YPtP in P-6m2 was studied in r²SCAN, where its superconducting Tc (mu* = 0.10) equals 0.69 K and its superconducting Tc (mu* = 0.16) equals 0.10 K.